DFT results

Compound	Symmetry	Case	Functional	Remark	Result
AuCo2Zr2	P4/mbm, tetragonal	Co(Zr)^0 defect, 30-atom cell, from the pure elements	PBEsol	-	defect formation enthalpy ΔHf 2.37 eV
Y2TeS	P63/mmc, hexagonal	(11-20) surface plane, 10.0 Å film	r2SCAN	-	density of states within about 0.2 eV of the Fermi energy 0.600 states/eV per atom
Al3NiCo2	P3m1, trigonal	V(Al)^0 defect (next to 6 Al, 3 Co and 3 Ni), 54-atom cell, from the pure elements	MACE-MPA-0 (machine-learned potential)	-	defect formation enthalpy ΔHf 1.80 eV
Y2Mo2O7	Fd-3m	Br substituting for O (next to 4 Y), 1 in 28	PBEsol	-	density of states within about 0.4 eV of the Fermi energy 0.310 states/eV per atom; degree of spin polarisation around EF 68.42 %; total magnetic moment per cell 16.99 μB; highest spin moment of any atom 1.361 μB
NbVO4	C2/c, monoclinic	-	r2SCAN	-	lattice parameter a 6.543 Å; b lattice parameter 10.24 Å; cell parameter along the c axis 4.856 Å
Mg8SiSn3	Pm-3m	-	GW (G0W0 from r2SCAN)	-	theoretical band gap 0.36 eV
BiSn5Y8	I-4, tetragonal	Y(Sn)^0 defect (site 2 of 2), 28-atom cell, from the pure elements	vdW-DF3-opt2	doubtful: it includes the strain energy of another functional's geometry	defect formation enthalpy ΔHf 3.71 eV
InZrSb2	Amm2, orthorhombic	(010) surface plane, 4.0 Å film	HSE06	-	density of states within about 0.2 eV of the Fermi energy 0.719 states/eV per atom
Cs3GaF6	R-3	(11-20) surface, 6.7 Å film	HSE06	-	theoretical band gap 6.69 eV
LiNbO2	R3m	Ti substituting for Nb, 1 in 13	HSE06	doubtful: a missing or small moment may come from starting with too little spin, or none	theoretical largest energy gap near the Fermi level 2.191 eV; theoretical energy separation between the highest filled and lowest empty states 0.000 eV
Cu4Pd8La	C2/m, monoclinic	Pd(i)^0 defect, 26-atom cell, from the pure elements	HSE06	doubtful: it includes the strain energy of another functional's geometry	defect formation enthalpy ΔHf 2.18 eV
Al4PdY5	P4/mmm, tetragonal	-	r2SCAN+SOC	-	density of states within about 0.2 eV of the Fermi energy 0.327 states/eV per atom
MgAs2	I4122, tetragonal	Sc(Mg) defect, 1 in 8	HSE06	doubtful: it includes the strain energy of another functional's geometry	substitution energy E_sub 0.07 eV
TiAuAl	P63/mmc	(11-20) surface, 4.4 Å film	r2SCAN	-	average nearest-neighbor distance ⟨dNN⟩ 2.752 Å; geometric slab thickness excluding atomic radii 2.703 Å; minimum interatomic distance 2.738 Å
cubic perovskite barium ruthenate	-	-	PBEsol+DMFT	-	largest long-lived d-shell local moment in the paramagnetic state 1.091 μB; maximum equal-time d-shell moment 1.796 μB; m*/m_band 2.275
LuSn2	Cmcm	(001) surface, 10.6 Å film	HSE06	-	electron work function 3.96 eV
Pt3SrBa3	R-3, rhombohedral	(0001) surface plane, 12.0 Å film	LDA	-	density of states within about 0.2 eV of the Fermi energy 0.490 states/eV per atom
Y2GaSi2	P4/mbm	Zn substituting for Ga, 1 in 6	PBEsol	-	density of states within about 0.4 eV of the Fermi energy 0.346 states/eV per atom
Pt10MoTa5	Immm, orthorhombic	-	PET-OMAD-S (machine-learned potential)	-	Hill-averaged shear modulus GH 111.8 GPa; VRH Young's modulus 292.8 GPa; maximum zone-centre vibrational frequency of the computational cell 221.1 1/cm; ΔH_mix relative to Mo3Pt5 (Cmmm) and Ta3Pt5 (Cmmm) -50.04 meV atom⁻¹; polycrystalline Poisson's ratio ν (Hill average) 0.309; longitudinal wave velocity of the polycrystalline aggregate 4.529 km s⁻¹
Mo3WSe8	P-6m2, hexagonal	P(Se) defect (site 3 of 4), 12.5% P	r2SCAN+D3(BJ)	doubtful	total magnetic moment per cell 0.205 μB; highest spin moment of any atom 0.067 μB
Al3PdCo2Zr3	P31m, trigonal	Pd(Al)^0 defect, 27-atom cell, from the pure elements	LDA	doubtful: it includes the strain energy of another functional's geometry	defect formation enthalpy ΔHf 0.50 eV
NbIr3	P63/mmc	-	r2SCAN	-	E_form -0.68 eV/atom
Fe5Co3Pt2	P4/mmm	-	r2SCAN	-	K0 207 GPa
GaAuMg2Se4	I-42m, tetragonal	(100) surface plane, 5.9 Å film	PBEsol	-	ionization potential 5.89 eV
WTi4Ge3	I4/mcm, tetragonal	(101) surface plane, 11.3 Å film	optB88-vdW	doubtful: it includes the strain energy of another functional's geometry	specific surface energy 1.97 J/m^2
BeO	P42/mnm	P substituting for O, 1 in 16	AM05	-	total magnetic moment per cell 0.999 μB; highest spin moment of any atom 0.334 μB
ZnNi2V	P4/mmm, tetragonal	(110) surface plane, 7.2 Å film	mBEEF	-	electron work function 4.61 eV
Y3C	Immm, orthorhombic	(010) surface plane, 9.9 Å film	PBEsol	-	density of states within about 0.2 eV of the Fermi energy 1.089 states/eV per atom
AlFe4Si3	P4/mmm, tetragonal	Zn(Al) defect, 1 in 4	r2SCAN	-	substitution energy E_sub 1.55 eV
Y2RhPd	Fm-3m	(110) surface, 9.7 Å film	HSE06	doubtful: it includes the strain energy of another functional's geometry	specific surface energy 1.13 J/m^2
Zr2Hf3N5	Cm, monoclinic	V(Zr)^0 defect (site 1 of 2), 30-atom cell	PBEsol	-	density of states within about 0.4 eV of the Fermi energy 0.314 states/eV per atom
Cu2CaSi	P63/mmc, hexagonal	-	r2SCAN	doubtful	density of states within about 0.4 eV of the Fermi energy 0.310 states/eV per atom